Computed values

Crystal, Symmetry, Case, Method, Remark, Result, observed
L12 TiPd₃, -, -0.75% biaxial strain in the (111) plane, OFR2, "doubtful: the average over energy may be far from the value at the Fermi level itself, and can even change the other way", mean density of states in a window of roughly ±0.2 eV centred on EF 0.477 states/eV per atom, -
Y3Ga2InN6, C2/m, -, DFT (r2SCAN), -, minimum optical phonon frequency ω_min at the Γ point (imaginary modes negative) -310.4 cm⁻¹, -
Ir2Ga3, P-3m1, -, DFT (PBEsol), -, bulk modulus K 185 GPa, -
AlInGa₄P₄Sb₂, "C2, #5", -, PET-OMat-S (machine-learned potential), -, E_form -0.26 eV per atom, -
ZrV₅O₃, "P31m, #157", -, PBEsol+DMFT, -, long-time d-shell moment in the paramagnet (maximum over sites) 0.603 μB; instantaneous d-shell moment (maximum over sites) 1.973 μB; quasiparticle mass enhancement 1.661, -
CoMnO₃, "R3̄, #148", -, optPBE-vdW, -, net spin moment 0.00 μB/atom, "saturation moment per atom = 0.144 μB (ilmenite, extrapolated to 0 K and infinite field)"
SrMgS2O8, R-3, +3% biaxial strain in the (0001) plane, DFT (PBEsol), -, elastic strain energy 7.805 meV atom⁻¹; direction-averaged in-plane stress σip (positive for tension) 3.409 GPa, -
Mo₂B₃, "Imm2, #44", -, DFT (r2SCAN), -, mean density of states in a window of roughly ±0.2 eV centred on EF 0.318 states/eV per atom; unscreened plasma energy averaged over polarisation directions 5.088 eV; orientationally averaged ρλ figure of merit 11.01 10⁻¹⁶ Ω m², -
Tl₂HSeBr, "P2₁/m, #11", -, AM05, -, computed electronic band gap 1.59 eV, -
CdAu₂F₈, "C2/m, #12", -, hybrid DFT (HSE06), -, computed smallest valence-to-conduction band gap at the same k-point 3.845 eV, -
Ir₂NiGa, "P4/mmm, #123", -, DFT (PBEsol), -, minimum optical phonon frequency ω_min at the Γ point (imaginary modes negative) 67.05 cm⁻¹, -
Cs₂AgAs, "Cmcm, #63", +3% biaxial strain in the (001) plane, DFT (r2SCAN), -, average volume per atom 38.2 Å3/atom, -
TaTiN₂, "P6̄2m, #189", -, PBEsol+DMFT, -, long-time d-shell moment in the paramagnet (maximum over sites) 0.164 μB; instantaneous d-shell moment (maximum over sites) 1.435 μB; quasiparticle mass enhancement 1.105, -
GaAlAsN, "Pmc2₁, #26", -, DFT (r2SCAN), -, E_form -0.58 eV per atom, -
Zr₂NiPb, "P2₁/m, #11", on the lattice of Zr2NiGe, DFT (PBEsol), without LO-TO splitting, highest-frequency Γ mode without LO–TO splitting 264 cm⁻¹, -
Mn₃AgN, "P4̄m2, #115", -, DFT (r2SCAN), -, computed electronic band gap 0.00 eV, -